According to DFT-HSE06, MgCdZn2O4 (P3m1) has a calculated max. energy gap near EF of 1.995 eV and a calculated gap between the highest occupied and lowest unoccupied levels of 1.995 eV.

At the DFT-PBEsol level, Ga at the Si position (GaSi) in low quartz (silica) (1/9 substitution) shows a calculated max. energy gap near EF of 5.005 eV and a calculated gap between the highest occupied and lowest unoccupied levels of 0.000 eV. Experimentally, undoped SiO2 (quartz, P3121) has a band gap of 9.0 eV (approximate).

According to DFT-PBEsol, copper zinc indium selenide (CuZn2InSe4) (I-42m, No. 121) has a calculated max. energy gap near EF of 0.257 eV and a calculated gap between the highest occupied and lowest unoccupied levels of 0.257 eV.

At the DFT-HSE06 level, a neutral N vacancy (next to 3 In, 1 Sc and 2 Y) in YSc2In2N5 (C2/m) (30-atom cell) shows a calculated max. energy gap near EF of 1.067 eV, a calculated gap between the highest occupied and lowest unoccupied levels of 0.081 eV and a maximum atom-resolved spin moment of 0.060 Bohr magnetons.

According to AM05, a neutral missing Ga atom (VGa) in gallium aluminum indium nitride (GaAlInN3) (P3m1, No. 156) (24-site supercell) (remark: doubtful: the moment doesn't fit the electron count, so bands are partly filled on this k-mesh) has a calculated max. energy gap near EF of 1.145 eV and a calculated gap between the highest occupied and lowest unoccupied levels of 0.000 eV.

According to GFN1-xTB (tight binding), neutral Si on the Ge site (SiGe) (next to 4 Ge) in ordered Ge0.3Si0.7 (R3m, No. 160) (40-site supercell) has a calculated max. energy gap near EF of 0.441 eV and a calculated gap between the highest occupied and lowest unoccupied levels of 0.441 eV. Experimentally, Ge0.3Si0.7 (alloy, amorphous) has an optical gap of 1.5 eV (film, hydrogenated (a-SiGe:H), Tauc plot).

At the DFT (LDA) level, a neutral missing Ti atom (VTi) in titanium tin sulfide (TiSnS4) (I-4, No. 82) (30-site supercell) shows a calculated max. energy gap near EF of 0.931 eV and a calculated gap between the highest occupied and lowest unoccupied levels of 0.931 eV.

At the DFT-HSE06 level, P substituting for Si (site 5 of 5) in SnSi5C6 (P3m1) (1 in 15) shows a calculated max. energy gap near EF of 1.082 eV and a calculated gap between the highest occupied and lowest unoccupied levels of 0.000 eV.

At the HSE06@PBE level, a neutral missing S atom (VS) (next to 4 Zn) in cadmium mercury zinc sulfide (CdHgZn2S4) (P3m1, No. 156) (32-site supercell) shows a calculated max. energy gap near EF of 1.766 eV and a calculated gap between the highest occupied and lowest unoccupied levels of 1.766 eV.

According to DFT (LDA), Pb at the Ga position (PbGa) in gallium aluminum nitride (GaAl5N6) (R3, No. 146) (1/4 substitution) has a calculated max. energy gap near EF of 2.085 eV and a calculated gap between the highest occupied and lowest unoccupied levels of 0.000 eV.

At the HSE06@PBE level, a neutral O interstitial (O_{i}) in silicon (Si) (I41/amd, No. 141) (32-atom simulation cell, +1% equibiaxial strain parallel to (001)) shows a calculated max. energy gap near EF of 1.095 eV and a calculated gap between the highest occupied and lowest unoccupied levels of 1.095 eV. In the lab, undoped Si (diamond, Fd-3m) shows a band gap of 1.14 eV (298 K).

According to HSE06+D3(BJ), Sb at the Ta position (SbTa) (site 1 of 2) in lithium silver tantalum oxide (LiAgTa2O6) (R3, No. 146) (1/8 substitution) has a calculated max. energy gap near EF of 3.536 eV and a calculated gap between the highest occupied and lowest unoccupied levels of 3.536 eV.